Computed values

PBE+D3 run on monoclinic AuAlAsBr in Cc, point defect Ga_Al, 1 in 8 (remark: doubtful: it includes the strain energy of another functional's geometry) finished: substitution energy E_sub = 0.49 eV
CHGNet 0.3.0+D3(BJ) (machine-learned potential) run on 24H-CdI2, sheet, 1 layer finished: cleavage energy E_cl = 0.22 J m-2
MACE-MPA-0 (machine-learned potential) run on rhombohedral ordered In0.5Al1.5O3 in R3 finished: isotropic shear modulus μ (Hill approximation) = 109.0 GPa, isotropic Young's modulus in the Voigt–Reuss–Hill (VRH) scheme = 277.3 GPa, C11 = 382.7 GPa, C12 = 153.5 GPa, C13 = 105.4 GPa, C33 = 338.7 GPa
DFT (LDA) run on AgInTe2 chalcopyrite finished: isotropic shear modulus μ (Hill approximation) = 15.62 GPa, isotropic Young's modulus in the Voigt–Reuss–Hill (VRH) scheme = 42.42 GPa, C11 = 62.49 GPa, C12 = 43.55 GPa, C13 = 43.48 GPa, C33 = 62.01 GPa
DFT (LDA) run on tetragonal Sr2CuO2I2 in I4/mmm, sheet, 1 layer (remark: doubtful) finished: average DOS within approximately ±0.2 eV of the Fermi level = 0.147 states/eV per atom
DFT-PBE run on cubic Y4CaCdSe8 in F-43m finished: harmonic mean of the directional hole effective masses = 0.518 m₀, mixing energy relative to Y2CaSe4 and Y2CdSe4 in the Fd-3m structure = 1.412 meV per atom
vdW-DF2 run on WMoS4, V substituting for Mo in a sheet, under +2% of biaxial strain in its plane, 16.7% V (remark: doubtful: the k-mesh, or the interpolation on it, may be too coarse) finished: calculated largest energy gap near the Fermi level = 0.899 eV
DFT-PBE run on rhombohedral MnNiTi2O6 in R3, point defect Au_Ni, 1 in 4 finished: calculated ε(lowest unoccupied) − ε(highest occupied) = 0.000 eV
DFT-PBEsol run on Mg2CdZnO4 in R-3m, (11-20) surface, 7.7 Å film finished: ionization potential = 4.68 eV
MACE-MPA-0 (machine-learned potential) run on rhombohedral CaZnC2O6 in R-3, point defect B_C, 1 in 8 finished: substitution energy E_sub = -1.36 eV
DFT-PBEsol run on γ-Ge3N4 in Fd-3m, point defect S_N, 1 in 16 finished: a-axis lattice constant = 8.365 Å, average of the 4 shortest interatomic distances from the doping site = 2.316 Å, relative variation of the volume per atom = 4.960 %
DFT-PBE run on orthorhombic Ti6CN5 in Cmmm finished: average DOS within approximately ±0.4 eV of the Fermi level = 0.385 states/eV per atom, isotropic shear modulus μ (Hill approximation) = 195.9 GPa, isotropic Young's modulus in the Voigt–Reuss–Hill (VRH) scheme = 474.6 GPa
HSE06@PBE run on low cristobalite (SiO2), (001) surface, 8.8 Å film finished: electron affinity (EA) = 4.14 eV; vs lab value: SiO2 (amorphous): electron affinity = 0.9 eV (300 K, approximate)
MACE-MPA-0 (machine-learned potential) run on rhombohedral ordered Ga0.5Al0.5ScO3 in R3 finished: C44 = 83.15 GPa, highest phonon frequency at q = 0 for the cell used in the calculation = 654.9 cm^-1, mixing energy relative to GaAl3O6 and GaSc3O6 in the R3 structure = 16.19 meV per atom, Poisson's ratio (Hill) = 0.286, longitudinal sound velocity v_l (polycrystalline) = 8.075 km s⁻¹, polycrystalline transverse sound velocity = 4.423 km s⁻¹
HSE06@PBE run on Al5InN6 in P31m, (10-10) surface, 4.8 Å film finished: electron affinity (EA) = 3.62 eV
DFT-PBEsol run on trigonal ordered Mg0.5Zn0.5O in P3m1, point defect N_O (site 1 of 8), 1 in 24 (remark: doubtful) finished: calculated largest energy gap near the Fermi level = 1.452 eV; vs lab value: Mg0.5Zn0.5O (alloy): band gap = 4.5 eV (film, metastable solid solution)